{"formula": "isolated Co adatom on Ru(0001) with 25% Ag in the top layer", "xc": "GGA-PBEsol", "remark": "the added element's arrangement is assumed", "minimum adatom–Ru distance at the TS of the lowest-barrier hop [Å]": 2.19, "height above the topmost atom of the clean surface at the saddle point of the lowest-barrier hop [Å]": 1.58, "Bader charge at the saddle point of the lowest-barrier hop [e]": 0.21, "size of the adatom's Hirshfeld spin moment at the activated state of the easiest hop [μ_B]": 1.99}